We ran PET-OMat-S (machine-learned potential) on K$_{2}$NaBi [F$\bar{4}$3m] (remark: without LO-TO splitting) and found that its highest-frequency Γ mode without LO–TO splitting is 119 1/cm.
We ran PBEsol on Pb$_{2}$CoZnO$_{2}$Se$_{2}$ [P3m1] (remark: not the ground state; without LO-TO splitting) and found that its highest-frequency Γ mode without LO–TO splitting is 551 1/cm.
When Ga2Al3N5 [R3m] (at 2 GPa) is calculated with PBEsol (remark: without LO-TO splitting), the highest-frequency Γ mode without LO–TO splitting is 834 1/cm.
When OsPdBi [F$\bar{4}$3m] is calculated with HSE06 (remark: without LO-TO splitting), the highest-frequency Γ mode without LO–TO splitting is 181 1/cm.
When Hf$_{2}$Ta$_{3}$Rh [R$\bar{3}$m] is calculated with SevenNet-l3i5 (machine-learned potential) (remark: without LO-TO splitting), the highest-frequency Γ mode without LO–TO splitting is 200 1/cm.
We ran EAM (force field) on Co$_{2}$AgAl [P3m1] (-1% uniaxial strain along [1-100]) (remark: without LO-TO splitting) and found that its highest-frequency Γ mode without LO–TO splitting is 294 1/cm.
We ran r2SCAN on GaAl$_{3}$N$_{2}$P$_{2}$ [P3m1] (remark: without LO-TO splitting) and found that its highest-frequency Γ mode without LO–TO splitting is 713 1/cm.
When MoVFeAl [P4mm] is calculated with SevenNet-0 (machine-learned potential) (remark: without LO-TO splitting), the highest-frequency Γ mode without LO–TO splitting is 311 1/cm.